First-principles data

At the r2SCAN level, the (112) surface of Cr5B4 in P4_2/mmc shows a surface energy σ of 2.7 J/m². At the r2SCAN+rVV10 level, the (001) surface of SiH2S in Amm2 (remark: may be polar) shows a surface energy σ of 0.2 J/m².